Computed values

When an O atom (bonded to 1 In, 1 Ga and 2 Zn at 1.95 to 2.17 Å) in amorphous InGaZnO4 (defect-free, quenched sample 7) is calculated with LAK on r²SCAN geometries (remark: such values missed their lab check; a learned potential made the glass), the ¹⁷O QCC (C_Q) is 1.68 MHz. We ran r²SCAN with semicore states on an O atom (bonded to 4 In at 2.05 to 2.46 Å) in amorphous InGaZnO_x (In/Ga/Zn molar ratio 4/1/1) (melt-quench model no. 2, without defects) (remark: such values missed their lab check; a learned potential made the glass) and found that its ¹⁷O QCC (C_Q) is -2.62 MHz. When an O atom (bonded to 4 In; 3.12 Å from the defect) at interstitial H (charge +1; as a hydroxyl; nearest metals In at 2.6 Å, In at 2.6 Å, In at 2.6 Å, In at 3.1 Å and In at 3.5 Å) in amorphous In2O3 is calculated with r2SCAN (remark: such values missed their lab check; a learned potential made the glass), the ¹⁷O QCC (C_Q) is 2.75 MHz and the quadrupolar asymmetry is 0.72. When an O atom (bonded to 1 In and 2 Ga; to 2 In and 2 Ga without the defect; 3.61 Å from the defect) at an O vacancy (charge +2; the missing O was bonded to 2 In and 1 Ga; nearest metals In at 2.3 Å, Ga at 2.4 Å, In at 2.4 Å, In at 2.7 Å and Ga at 3.5 Å) in amorphous InGaZnO_x (In/Ga/Zn molar ratio 2/1/1) is calculated with LAK on r²SCAN geometries (remark: such values missed their lab check; a learned potential made the glass; includes a lasting rearrangement of the glass), the ¹⁷O QCC (C_Q) is -3.42 MHz. We ran HSE06 on r²SCAN geometries on an O atom (bonded to 2 In, 1 Ga and 1 Zn; 2.50 Å from the defect) at interstitial H (charge -1; as H on metal; nearest metals Zn at 1.7 Å, Ga at 1.7 Å, Zn at 2.8 Å, Zn at 2.9 Å and Ga at 3.1 Å) in amorphous InGaZnO_x (In/Ga/Zn molar ratio 5/1/3) (remark: such values missed their lab check; a learned potential made the glass; usually not the lowest form at this charge; includes a lasting rearrangement of the glass) and found that its ¹⁷O QCC (C_Q) is -2.70 MHz. When an O atom (bonded to 1 In, 1 Ga and 2 Zn; 3.25 Å from the defect) at interstitial H (charge +1; as a hydroxyl; nearest metals In at 2.6 Å, Zn at 2.7 Å, In at 2.7 Å, Ga at 2.7 Å and In at 2.8 Å) in amorphous In-Ga-Zn oxide (In:Ga:Zn = 3:1:1) is calculated with r2SCAN (remark: such values missed their lab check; a learned potential made the glass), the ¹⁷O QCC (C_Q) is -3.54 MHz and the quadrupolar asymmetry is 0.20. When an O atom (bonded to 1 In, 1 Ga and 2 Zn; 3.91 Å from the defect) at an O vacancy holding one H (charge +1; as H on metal; the missing O was bonded to 1 In, 1 Ga and 1 Zn; nearest metals Ga at 1.8 Å, In at 2.1 Å, Zn at 2.5 Å, Ga at 2.8 Å and Zn at 3.4 Å) in amorphous InGaZnO_x (In/Ga/Zn molar ratio 1/2/1) is calculated with r2SCAN (remark: such values missed their lab check; a learned potential made the glass), the ¹⁷O QCC (C_Q) is 1.40 MHz and the quadrupolar asymmetry is 0.64. When an O atom (bonded to 1 In and 2 Zn; to 1 In and 3 Zn without the defect; 3.30 Å from the defect) at an O vacancy (charge +2; the missing O was bonded to 2 In and 1 Ga; nearest metals Ga at 2.0 Å, Ga at 2.4 Å, In at 2.4 Å, In at 3.0 Å and Ga at 3.0 Å) in amorphous InGaZnO_x (In/Ga/Zn molar ratio 1/3/2) is calculated with LAK on r²SCAN geometries (remark: such values missed their lab check; a learned potential made the glass; includes a lasting rearrangement of the glass), the ¹⁷O QCC (C_Q) is 2.80 MHz.